Relaxed structures from a DFT study of an In vacancy near the interface of Al2O3 on In0.5Ga0.5As(110)

They can include metastable forms and reference structures, such as a clean host or a free molecule. Learned potentials proposed many of the starting structures, and made any amorphous part.

A periodic cell (Al120As108Ga60H8In47O180, charge +1), relaxed in HSE06:
523
Lattice="11.849 12.4576 0 -11.849 12.4576 0 0.4713 -0.3127 30.4117" pbc="T T T"
As -4.492 8.239 0.157
As 7.364 8.27 0.178
As 1.59 8.382 0.231
As 1.644 16.547 0.165
As 1.631 20.586 0.208
As 1.616 12.441 0.341
As -10.284 12.232 0.389
As -4.019 16.595 0.427
As 7.835 16.623 0.434
Ga 3.114 18.57 0.505
Ga -2.758 14.348 0.636
Ga 9.171 14.468 0.645
Ga 2.938 6.462 0.72
Ga -2.917 10.013 0.703
Ga 8.96 10.039 0.715
Ga -2.934 18.92 0.662
Ga -2.915 6.497 0.758
As -4.093 12.266 0.826
Ga -9.112 10.156 0.899
As 7.905 12.343 0.938
Ga 2.755 14.533 0.9
Ga 2.74 10.386 0.954
Ga -9.452 14.076 1.676
H -3.256 12.278 2.093
H 8.735 12.335 2.206
As 0.797 3.468 2.297
In 0.229 16.52 2.374
As -1.354 5.905 2.519
In -5.758 8.148 2.463
In 0.125 8.058 2.487
In 6.112 8.236 2.484
In 0.156 12.299 2.523
In -5.732 16.56 2.456
In 6.144 16.563 2.501
In 0.305 20.561 2.463
As 4.481 6.162 2.571
As -1.412 10.183 2.631
As -1.365 14.435 2.64
As 4.474 14.53 2.635
As -1.415 18.583 2.567
As 4.465 18.561 2.59
In 0.084 24.59 2.568
As -1.179 1.994 2.653
As -7.425 10.169 2.658
As 4.454 10.259 2.67
In -5.961 12.284 2.721
In 5.911 12.393 2.717
As -7.325 14.465 2.746
As -1.451 22.518 2.693
Ga -2.778 6.176 4.521
As 1.719 3.903 4.551
Ga 3.058 6.086 4.615
As -4.231 8.187 4.6
As 1.709 8.161 4.589
As 7.61 8.164 4.63
As -10.108 12.305 4.648
As 1.716 12.33 4.643
As -4.221 16.495 4.607
As 1.693 16.503 4.589
As 7.683 16.536 4.62
Ga -2.824 18.566 4.639
As 1.746 20.588 4.645
Ga -8.768 10.21 4.741
Ga -2.849 10.233 4.663
Ga 3.066 10.245 4.733
Ga 8.969 10.237 4.709
As -4.229 12.318 4.695
As 7.655 12.379 4.688
Ga -2.858 14.408 4.654
Ga 3.068 14.438 4.701
Ga 9.051 14.488 4.698
Ga 3.146 18.526 4.666
Ga -8.67 14.364 4.834
In 0.054 4.021 6.648
As 4.407 6.038 6.69
As -1.504 6.107 6.668
In -5.796 8.144 6.703
In 6.001 8.129 6.706
In 0.114 8.156 6.674
As -1.473 10.242 6.713
In 0.108 12.325 6.713
As -1.494 14.396 6.727
In -5.787 16.465 6.721
In 0.108 16.469 6.679
In 6.073 16.463 6.703
As -1.494 18.539 6.721
As 4.466 18.525 6.739
In 0.104 20.607 6.681
As -1.479 22.699 6.731
In 0.136 24.762 6.724
As -1.469 1.912 6.763
As -7.385 10.226 6.778
As 4.464 10.247 6.759
In -5.773 12.284 6.811
In 6.051 12.344 6.78
As 4.442 14.408 6.76
As -7.352 14.37 6.875
As 1.663 3.998 8.739
Ga -2.836 6.075 8.779
Ga 3.037 6.069 8.763
As 7.618 8.145 8.775
As -4.202 8.15 8.781
As 1.695 8.161 8.753
Ga -8.784 10.219 8.823
Ga -2.834 10.226 8.787
Ga 3.062 10.239 8.811
Ga 8.985 10.23 8.788
As -10.157 12.296 8.822
As 1.687 12.314 8.8
Ga -2.842 14.382 8.826
Ga 3.045 14.396 8.824
Ga 8.996 14.379 8.84
As -4.214 16.456 8.811
As 1.668 16.463 8.787
As 7.642 16.454 8.799
Ga -2.853 18.535 8.809
Ga 3.055 18.528 8.774
As 1.687 20.608 8.763
As -4.197 12.303 8.875
As 7.625 12.311 8.856
Ga -8.814 14.384 8.873
As 4.441 6.06 10.791
In 0.105 8.157 10.839
As 4.448 18.524 10.806
In 0.097 20.614 10.846
As -1.502 1.912 10.917
In 0.097 3.984 10.87
As -1.489 6.069 10.866
In -5.81 8.136 10.855
In 6.024 8.137 10.86
As -7.393 10.218 10.864
As -1.499 10.231 10.853
As 4.45 10.223 10.856
In -5.842 12.32 10.926
In 0.108 12.305 10.897
In 6.001 12.325 10.923
In 11.946 12.291 10.906
As -7.445 14.38 10.929
As -1.504 14.376 10.92
As 4.405 14.385 10.897
In -5.833 16.434 10.879
In 0.099 16.444 10.9
In 6.02 16.437 10.864
As -1.496 18.527 10.886
As -1.521 22.682 10.853
As 1.731 3.992 12.934
Ga -2.919 6.035 12.91
Ga 3.091 6.064 12.851
As 1.734 8.147 12.88
Ga 3.135 10.214 12.948
Ga -2.969 10.26 12.854
Ga 8.868 10.255 12.858
Ga -2.924 18.493 12.928
Ga 3.093 18.528 12.857
As 1.729 20.608 12.885
As -4.262 8.126 12.957
As 7.573 8.122 12.963
Ga -8.713 10.212 12.953
As -10.114 12.265 12.963
As -4.325 12.327 13.047
As 1.74 12.271 12.956
As 7.519 12.327 13.04
Ga -8.768 14.361 13.033
Ga -2.9 14.36 13
Ga 3.084 14.367 13.012
Ga 8.945 14.359 12.986
As -4.294 16.433 12.993
As 7.557 16.434 12.978
As 1.735 16.456 12.954
In -0.039 8.149 14.797
As -1.589 10.211 14.84
In -0.041 20.603 14.805
As -1.599 22.66 14.843
As -1.517 6.016 14.938
In 0.024 12.241 14.925
In 11.864 12.231 14.929
As -1.393 1.933 14.965
In 0.16 4.007 15.023
As 4.347 6.065 14.969
As -7.347 10.239 15.041
As 4.499 10.238 15.038
As -1.392 14.393 14.992
In 0.164 16.464 15.042
As -1.519 18.471 14.954
As 4.355 18.534 14.967
In -5.845 8.108 15.064
In 5.993 8.101 15.072
As 4.438 14.368 15.139
In -5.865 16.459 15.122
In 5.972 16.461 15.095
As -7.409 14.371 15.153
In -5.672 12.343 15.359
In 6.173 12.342 15.353
Ga 2.544 6.326 16.658
Ga 2.554 18.779 16.657
Ga -9.085 9.922 16.759
Ga 2.761 9.93 16.758
Ga -2.899 10.233 16.924
Ga 8.944 10.225 16.93
As 7.873 16.266 16.949
Ga -2.875 6 17.005
As -10.167 12.206 16.962
As 1.683 12.214 16.964
Ga -9.036 14.397 17.022
Ga 2.817 14.406 17.017
As -3.958 16.25 16.977
Ga -2.868 18.448 17.028
As 1.068 8.193 17.068
As 1.075 20.644 17.071
As 7.574 8.044 17.191
As -4.271 8.054 17.185
Ga 9.514 14.223 17.247
As 1.456 4.139 17.312
Ga -2.283 14.202 17.305
As 1.471 16.602 17.32
As -4.035 12.389 17.438
As 7.807 12.388 17.434
H -8.358 9.49 18.213
H 3.492 9.493 18.205
H 7.093 16.328 18.244
O 3.542 6.664 18.25
O -1.487 10.002 18.295
H -4.747 16.33 18.266
O 3.55 19.121 18.25
O -1.49 22.44 18.294
O -1.145 2.786 18.428
O -1.104 15.281 18.461
O -1.913 5.537 18.818
O -1.902 18.006 18.845
O -8.446 13.931 18.905
O 3.404 13.937 18.905
Al -0.585 4.386 19.018
O -1.359 12.949 19.015
O 10.481 12.914 19.029
O -6.873 16.581 19.117
O 4.978 16.58 19.117
Al -0.549 16.887 19.08
Al 11.018 11.335 19.206
Al -0.834 11.359 19.206
Al -9.734 12.602 19.308
Al 2.117 12.618 19.311
Al 3.813 5.381 19.396
Al 3.855 8.011 19.37
Al 3.818 17.838 19.396
Al 3.86 20.465 19.37
Al -4.783 8.491 19.632
Al 7.06 8.491 19.633
O -6.587 9.107 19.59
O 5.256 9.11 19.593
Al -2.087 9.142 19.741
O -3.769 9.915 19.701
O 8.077 9.914 19.692
Al -2.093 21.589 19.744
O 0.813 11.21 19.773
O 0.817 23.647 19.769
Al -0.702 1.811 19.93
O -3.06 7.699 19.855
O -3.07 20.153 19.873
Al -0.691 14.294 19.954
Al -7.835 15.206 19.971
Al 4.014 15.209 19.973
O -5.554 11.623 20.092
O 6.294 11.622 20.091
O 1.102 1.383 20.248
O 2.797 4.16 20.216
Al -2.85 6.064 20.229
O -8.601 11.279 20.214
O 3.248 11.292 20.216
O 2.797 16.622 20.218
O 2.294 8.405 20.307
O 1.108 13.853 20.264
Al -2.853 18.52 20.25
O 2.29 20.841 20.306
O 0.729 5.765 20.435
O 4.55 6.652 20.408
Al -6.939 10.646 20.388
Al 4.907 10.65 20.39
O -5.92 14.817 20.428
O 5.935 14.818 20.425
Al -5.618 16.537 20.376
Al 6.234 16.538 20.374
O 0.699 18.192 20.411
O 4.557 19.109 20.408
O -4.5 5.432 20.504
Al 1.926 10.131 20.538
O -4.506 17.891 20.514
Al 1.928 22.57 20.537
O -0.912 3.624 20.689
O -0.558 8.576 20.695
O -0.916 16.086 20.733
O -0.559 21.02 20.692
O -1.754 10.785 20.768
O 10.094 10.764 20.772
Al 8.116 11.247 20.763
Al -3.736 11.251 20.768
Al -5.524 13.193 20.773
Al 6.329 13.193 20.768
Al 0.815 7.446 20.895
Al 0.804 19.882 20.881
O -3.794 13.042 21.116
O 8.059 13.037 21.109
O -5.101 7.995 21.409
O 6.738 7.997 21.409
Al 1.675 4.68 21.476
Al 1.667 17.126 21.478
Al -5.945 6.411 21.553
Al 5.899 6.411 21.55
O -1.18 13.685 21.682
O 10.673 13.686 21.672
O -8.305 14.646 21.651
O 3.548 14.651 21.655
Al 1.853 1.835 21.765
O -2.009 5.975 21.841
Al 1.859 14.294 21.785
O -6.443 17.056 21.868
O 5.41 17.055 21.866
O -2.017 18.427 21.867
Al -0.644 9.994 21.977
Al -0.64 22.437 21.978
O -6.847 10.225 22.144
O 5.003 10.232 22.149
O -6.609 12.911 22.08
O 5.25 12.916 22.082
Al -1.618 4.247 22.195
O 1.218 9.999 22.155
Al -2.829 13.92 22.24
Al 9.025 13.917 22.228
Al -1.628 16.701 22.237
O 1.22 22.45 22.155
O -4.079 10.543 22.406
O 7.773 10.538 22.404
O 1.144 3.252 22.489
O 1.147 15.71 22.508
Al -5.36 9.293 22.564
Al 6.486 9.293 22.564
O -3.1 15.65 22.622
O 8.765 15.65 22.598
O 2.623 5.486 22.727
O 0.585 7.143 22.722
O 2.623 17.947 22.709
O 0.582 19.576 22.705
O -10.428 13.017 22.946
Al -1.208 7.207 22.971
Al -0.371 12.925 23.05
Al 11.476 12.918 23.037
O 1.424 13.01 22.952
Al -7.033 14.473 22.975
Al 4.821 14.48 22.975
Al -1.205 19.653 22.99
O 5.173 6.668 23.13
O 5.172 19.121 23.131
O -1.415 8.933 23.189
O -1.402 21.381 23.199
Al 4.328 5.089 23.318
O -0.787 11.288 23.301
O 11.064 11.282 23.297
Al -7.08 11.655 23.256
Al 4.777 11.662 23.262
Al 4.322 17.546 23.311
O -0.703 4.442 23.677
Al 1.972 9.711 23.722
O -2.9 12.947 23.718
O 8.952 12.944 23.707
O -0.703 16.887 23.713
Al 1.975 22.169 23.724
O 2.895 20.689 23.846
Al 1.969 6.673 23.911
O 2.897 8.232 23.854
O -5.403 14.475 23.886
O 6.465 14.49 23.871
Al 1.97 19.127 23.905
Al -3.886 11.443 23.959
Al 7.973 11.436 23.952
O -7.571 15.922 24.013
O 4.289 15.927 24.02
O -8.643 10.956 24.137
O 3.204 10.958 24.134
Al -4.257 15.808 24.122
Al 7.622 15.818 24.096
Al 0.464 3.046 24.243
O -5.686 8.765 24.19
O 6.165 8.768 24.194
O -5.586 11.746 24.205
O 6.277 11.756 24.209
O -7.765 13.254 24.153
O 4.099 13.251 24.151
O -0.659 1.61 24.336
Al 0.48 15.5 24.284
Al 4.541 7.699 24.393
O -0.659 14.069 24.352
Al 4.537 20.154 24.392
Al -9.503 13.078 24.47
Al 2.359 13.063 24.474
O -1.718 6.753 24.596
Al -1.121 10.089 24.601
O -1.717 19.204 24.612
Al -1.113 22.547 24.604
O -4.968 17.235 24.692
O 6.942 17.258 24.653
O 3.636 6.07 24.907
O 0.706 9.733 24.918
O 2.073 14.739 24.947
O 3.614 18.527 24.895
O 0.711 22.2 24.923
O 2.054 2.295 24.96
O -2.967 10.34 24.961
O 8.89 10.34 24.965
Al -0.614 5.39 25.22
Al 6.052 13.223 25.245
Al -2.324 13.797 25.219
Al 9.528 13.793 25.21
Al -5.832 13.191 25.273
O -3.023 15.428 25.35
O 8.838 15.427 25.34
Al -0.599 17.839 25.25
O 0.927 6.419 25.396
O 0.919 18.9 25.386
Al -8.139 15.284 25.544
Al 3.707 15.291 25.551
O 0.216 3.881 25.805
O 0.256 16.343 25.845
Al -5.286 8.537 25.907
Al 6.566 8.538 25.909
Al -8.525 11.082 25.972
Al 3.319 11.068 25.971
O -9.788 12.325 26.03
O 2.062 12.309 26.033
O -4.128 12.985 25.96
O 7.742 12.996 25.957
O -4.311 7.043 26.075
Al -2.562 7.07 26.134
O -7.02 8.214 26.114
O 4.832 8.205 26.118
O -4.312 19.498 26.082
Al -2.561 19.523 26.147
O -6.923 11.503 26.315
O 4.923 11.465 26.319
O -6.853 14.291 26.339
O 5.022 14.296 26.324
Al -5.005 17.809 26.319
Al 6.861 17.802 26.288
O -1.064 10.349 26.383
O -1.057 22.82 26.388
Al 3.81 5.661 26.632
Al 3.795 18.114 26.625
O 3.015 4.036 26.704
O -1.618 5.698 26.738
O 3.009 16.486 26.719
O 2.526 9.749 26.825
Al 0.663 9.975 26.77
Al -2.86 10.139 26.78
Al 9.001 10.14 26.787
O 10.129 13.926 26.85
O -1.629 18.147 26.752
O 2.529 22.224 26.828
Al 0.67 22.447 26.774
O 7.157 9.85 26.925
O -4.706 9.857 26.921
O -1.737 13.928 26.863
Al 1.33 3.706 27.131
Al 1.196 6.828 27.148
Al 8.993 15.54 27.144
O 5.382 17.94 27.069
Al 1.197 19.313 27.133
O 5.384 5.514 27.151
Al -2.848 15.542 27.151
Al 1.339 16.163 27.231
O -2.39 8.406 27.261
O -2.38 20.864 27.274
O 2.913 6.995 27.445
O 2.912 19.466 27.421
Al 3.748 8.606 27.496
O -4.103 16.797 27.488
O 7.735 16.784 27.48
Al 3.75 21.067 27.497
O 0.322 8.296 27.581
O 0.323 20.774 27.586
Al -6.092 10.769 27.689
Al 5.761 10.751 27.687
Al -3.938 12.832 27.72
Al 7.92 12.828 27.718
Al -10.079 12.848 27.78
Al 1.767 12.822 27.794
O 0.954 14.474 27.808
O 0.978 2.073 27.851
O 0.765 17.762 27.942
O 0.78 5.249 27.96
O -2.771 11.511 27.967
O 0.514 11.5 27.956
O 9.09 11.514 27.982
O 0.52 23.989 27.962
Al -6.91 13.708 28.104
Al 4.962 13.688 28.068
Al -0.748 1.91 28.216
Al -0.751 14.353 28.236
O -1.438 3.55 28.305
Al -0.98 5.25 28.328
O -5.572 12.374 28.299
O 6.29 12.356 28.288
O -8.476 13.041 28.291
O 3.391 13.043 28.261
O -3.778 14.474 28.271
O 8.079 14.468 28.272
O -1.433 16.004 28.315
Al -0.97 17.702 28.335
O -7.096 9.603 28.474
O 4.766 9.578 28.48
Al -1.18 8.278 28.596
Al -1.167 20.742 28.609
Al -1.12 11.508 28.763
Al 10.741 11.53 28.783
Al -4.874 15.793 28.84
Al 6.975 15.784 28.855
O 5.455 15.039 29.006
O -6.407 15.093 28.98
O -1.298 6.642 29.328
O -1.33 19.092 29.342
O -1.266 9.837 29.466
O -1.145 13.197 29.49
O 10.738 13.229 29.486
O -1.254 22.305 29.48
H 4.652 18.271 29.761
H 3.267 4.909 30.187
